W2Mo2S5Te3 [Pm, No. 6], W_Mo^0 defect (next to 4 S and 2 Te), 24 atoms/cell / r2SCAN+rVV10 / mean outward shift of the defect site's first shell of neighbours -0.002 Å / largest shift of a host atom 0.007 Å
SrNiSi2 [R-3m, No. 166], (10-10) slab, film 4.5 angstroms in thickness / hybrid DFT (HSE06) / theoretical band gap 0.00 eV